Calculated properties

- vacuum-separated HfO2 (110) slab containing 6 cation planes and constructed from the tetragonal structure (space group P42/nmc), orientation given for a 3.6 × 3.6 × 5.2 Å bulk cell, each surface carrying 2 adsorbed HF per 26 Å²: r2SCAN+rVV10 (remark: not checked against measurements; it may have no barrier to the lower form; only metastable) mean bond length in cation layer 1 (counted from the surface, mean of both faces) 2.165 Å, mean bond length in cation layer 2 (counted from the surface, mean of both faces) 2.123 Å, mean bond length in cation layer 3 (counted from the surface, mean of both faces) 2.146 Å
- m-Hf0.5Zr0.5O2 (-111) slab in vacuum (P21/c, 8 cation layers), alternating Hf/Zr layers, 4 substitution(s) of 2 F for one O per 44 Å² cell on each side: r2SCAN+rVV10 (remark: not checked against measurements) mean bond length in cation layer 1 (counted from the face with the higher vacuum level) 2.105 Å, mean bond length in cation layer 2 (counted from the face with the higher vacuum level) 2.127 Å, mean bond length in cation layer 3 (counted from the face with the higher vacuum level) 2.133 Å, mean bond length in cation layer 4 (counted from the face with the higher vacuum level) 2.134 Å, mean bond length in cation layer 5 (counted from the face with the higher vacuum level) 2.134 Å, mean bond length in cation layer 6 (counted from the face with the higher vacuum level) 2.133 Å
- Pca2_1 ZrO2 (011) slab in vacuum (8 cation layers), polar c axis, 1×2 supercell, 3 F⁻ adsorbed on the positive surface and as many O replaced by F on the negative surface per 76 Å² cell: r2SCAN+rVV10 (remark: not checked against measurements; it may have no barrier to the lower form; only metastable) mean bond length in cation layer 1 (counted from the polarization's positive face) 2.084 Å, mean bond length in cation layer 2 (counted from the polarization's positive face) 2.155 Å, mean bond length in cation layer 3 (counted from the polarization's positive face) 2.156 Å, mean bond length in cation layer 4 (counted from the polarization's positive face) 2.158 Å, mean bond length in cation layer 5 (counted from the polarization's positive face) 2.153 Å, mean bond length in cation layer 6 (counted from the polarization's positive face) 2.147 Å
- a free-standing (01-12) film of 3 cation layers cut from α (corundum, R-3c) Al2O3, indexed on a 4.8 × 4.8 × 13.0 Å cell, bare: r2SCAN+rVV10 (remark: not checked against measurements) mean bond length in cation layer 1 (counted from the face with the higher vacuum level) 1.782 Å, mean bond length in cation layer 2 (counted from the face with the higher vacuum level) 1.897 Å, mean bond length in cation layer 3 (counted from the face with the higher vacuum level) 1.848 Å
- 6-cation-layer free-standing (100) slab of NaCl-type GaN (Fm-3m), nothing adsorbed on either face: r2SCAN+rVV10 (remark: not checked against measurements) mean bond length in cation layer 1 (counted from the surface, mean of both faces) 2.100 Å, mean bond length in cation layer 2 (counted from the surface, mean of both faces) 2.109 Å, mean bond length in cation layer 3 (counted from the surface, mean of both faces) 2.107 Å
- free-standing fluorite (Fm-3m) CeO2(100) slab with 7 cation layers, nothing adsorbed on either face: r2SCAN+rVV10 (remark: not checked against measurements) mean bond length in cation layer 1 (counted from the surface, mean of both faces) 2.246 Å, mean bond length in cation layer 2 (counted from the surface, mean of both faces) 2.337 Å, mean bond length in cation layer 3 (counted from the surface, mean of both faces) 2.347 Å, mean bond length in cation layer 4 (counted from the surface, mean of both faces) 2.348 Å
- free-standing (01-12)-cut membrane of corundum-structured Ga2O3 (R-3c) comprising 3 cationic layers, Miller indices referred to a 5.0 × 5.0 × 13.4 Å cell, clean surface: r2SCAN+rVV10 (remark: not checked against measurements) mean bond length in cation layer 1 (counted from the face with the higher vacuum level) 1.876 Å, mean bond length in cation layer 2 (counted from the face with the higher vacuum level) 1.984 Å, mean bond length in cation layer 3 (counted from the face with the higher vacuum level) 1.930 Å